Calculated properties

Crystal & Space group & Functional & Result \\
\hline
manganese chromium tungsten oxide (Mn$_{3}$Cr$_{3}$W$_{2}$O$_{16}$) & P1 & r2SCAN+U & electron mass (at 16° from [101]) 4.0 m_e; electron mass (at 13° from the normal to the ac plane) 11 m_e; electron mass (at 21° from a) 20 m_e \\
AgVP$_{2}$S$_{6}$ & P2/c & r2SCAN+rVV10 & electron mass (at 22° from the normal to the bc plane) 3.1 m_e; electron mass (at 22° from c) 6.6 m_e; electron mass (along b) 9.2 m_e \\
SrFe(CO$_{3}$)$_{2}$ & P$\bar{1}$ & r2SCAN+U & electron mass (at 2° from a) 2.1 m_e; electron mass (at 27° from [01−1]) 5.1 m_e; electron mass (at 17° from the normal to the ab plane) 6.7 m_e \\
rubidium chromium silver hydride (Rb$_{2}$CrAgH$_{6}$) & P$\bar{3}$m1 & r2SCAN & electron mass (along c) 0.45 m_e \\
strontium magnesium iron oxide (SrMg$_{30}$FeO$_{32}$) & P4/mmm & r2SCAN+U & electron mass (in the ab plane) 0.37 m_e; electron mass (along c) 0.39 m_e \\
RbKSbF$_{5}$ & Cmcm & r2SCAN+rVV10 & electron mass (along c) 1.1 m_e; electron mass (along a) 1.5 m_e; electron mass (along b) 1.7 m_e \\
Fr$_{2}$Pb$_{2}$Ge$_{2}$O$_{7}$ & P$\bar{3}$m1 & r2SCAN & electron mass (in the ab plane) 0.52 m_e; electron mass (along c) 2.2 m_e \\
Mn$_{5}$W(PO$_{4}$)$_{6}$ & P1 & r2SCAN+U & electron mass (along [011]) 1.1 m_e; electron mass (at 6° from [110]) 4.9 m_e; electron mass (at 6° from [101]) 13 m_e \\
CmBr4 & P-1 & r2SCAN+rVV10 & electron mass (at 18° from [1−10]) 5.7 m_e; electron mass (at 19° from b) 44 m_e \\
Tl$_{2}$PbPo$_{2}$ & R$\bar{3}$m & r2SCAN+rVV10 & electron mass (in the ab plane) 0.19 m_e; electron mass (along c) 0.15 m_e \\
NiP2TeO8 & P21/m & r2SCAN+U & electron mass (along b) 16 m_e \\
K$_{4}$AtO$_{5}$ & I4 & r2SCAN & electron mass (in the ab plane) 4.0 m_e; electron mass (along c) 24 m_e \\
GeV$_{2}$O$_{6}$ & P$\bar{1}$ & r2SCAN+U & electron mass (at 22° from a) 0.84 m_e; electron mass (at 24° from the normal to the ab plane) 1.4 m_e; electron mass (at 10° from the normal to the ac plane) 4.0 m_e \\
cesium rubidium tin chloride (CsRbSnCl$_{6}$) & P312 & r2SCAN+rVV10 & electron mass (in the ab plane) 1.4 m_e; electron mass (along c) 1.1 m_e \\
lithium manganese oxide (LiMnO$_{2}$) & Pmmn & r2SCAN+U & electron mass (along a) 0.81 m_e; electron mass (along c) 3.5 m_e; electron mass (along b) 8.2 m_e \\
weberite-type Nd$_{3}$NbO$_{7}$ & Pnma & r2SCAN & electron mass (along a) 1.0 m_e; electron mass (along b) 10 m_e; electron mass (along c) 23 m_e \\